PBEsol on HSE06 geometries predicts that Ir on Ti's site in rutile TiO2 (P42/mnm) (charge +1, spin 1, about D2h symmetry) has a net spin on all the Ir atoms of 0.96 electrons, a net spin on all the O atoms of 0.95 electrons and a net spin on all the Ti atoms of 0.08 electrons.